Calculated properties

ZnO2 (Pa-3) | r²SCAN | ⟨ħω_LO⟩: 53 meV
Sr3AlP3 (Cmce) | r2SCAN+rVV10 and r2SCAN | ⟨ħω_LO⟩: 33 meV
Zn2HfO4 (C2/m) | r²SCAN | ⟨ħω_LO⟩: 67 meV
Sr2ZnAs2 (Cmc21) | r2SCAN+rVV10 and r2SCAN | ⟨ħω_LO⟩: 23 meV
Sr3Te2Se (P-3m1) | r2SCAN+rVV10 and r2SCAN | ⟨ħω_LO⟩: 22 meV
Ag3NSeO3 (R3c) | r²SCAN | ⟨ħω_LO⟩: 30 meV
SrZn(SeO3)2 (P21/c) | r²SCAN | ⟨ħω_LO⟩: 44 meV
cubic SrGeO3 | r²SCAN | ⟨ħω_LO⟩: 75 meV
ErPtSb (F-43m) | r²SCAN | ⟨ħω_LO⟩: 17 meV
BaTbAgTe3 (Cmcm) | r2SCAN+rVV10 and r2SCAN | ⟨ħω_LO⟩: 17 meV
AlSe (P63/mmc) | r2SCAN+rVV10 and r2SCAN | ⟨ħω_LO⟩: 42 meV
YCuMgSe3 (P21/m) | r²SCAN | ⟨ħω_LO⟩: 29 meV
SnGeO3 (R-3) | r2SCAN+rVV10 and r2SCAN | ⟨ħω_LO⟩: 70 meV
BaIn2O4 (P21/m) | r²SCAN | ⟨ħω_LO⟩: 55 meV
PbS (I4/mmm) | r2SCAN+rVV10 and r2SCAN | ⟨ħω_LO⟩: 25 meV
AgAlSiSe4 (I-4) | r2SCAN+rVV10 and r2SCAN | ⟨ħω_LO⟩: 31 meV
half-Heusler HfRhSb | r²SCAN | ⟨ħω_LO⟩: 29 meV
anti-K2NiF4-type Ca4Sb2O | r2SCAN+rVV10 and r2SCAN | ⟨ħω_LO⟩: 28 meV
Bi4V2O11 (Cm) | r²SCAN | ⟨ħω_LO⟩: 47 meV
PrBi2O4Cl (P4/mmm) | r²SCAN | ⟨ħω_LO⟩: 45 meV
ordered W0.5Mo0.5S2 (P-3m1) | r2SCAN+rVV10 and r2SCAN | ⟨ħω_LO⟩: 48 meV
Ag2ScInS4 (I-4) | r²SCAN | ⟨ħω_LO⟩: 35 meV
Sr5Au2O8 (I4/mmm) | r²SCAN | ⟨ħω_LO⟩: 44 meV
Sn2TeS3 (C2/m) | r2SCAN+rVV10 and r2SCAN | ⟨ħω_LO⟩: 31 meV
double perovskite Ca2GaTaO6 | r²SCAN | ⟨ħω_LO⟩: 77 meV
RhTaO4 (I41md) | r²SCAN | ⟨ħω_LO⟩: 54 meV
BaSnO2 (P21/c) | r²SCAN | ⟨ħω_LO⟩: 39 meV
ordered Cd0.5Zn0.5Se (P-4m2) | r2SCAN+rVV10 and r2SCAN | ⟨ħω_LO⟩: 28 meV
ordered Ba0.5Ca0.5Se (R-3m) | r2SCAN+rVV10 and r2SCAN | ⟨ħω_LO⟩: 26 meV
SrMg3SiN4 (I41/a) | r²SCAN | ⟨ħω_LO⟩: 51 meV
MgSe (R3m) | r2SCAN+rVV10 and r2SCAN | ⟨ħω_LO⟩: 43 meV
Ba2Ca2BiAsO (I4mm) | r2SCAN+rVV10 and r2SCAN | ⟨ħω_LO⟩: 24 meV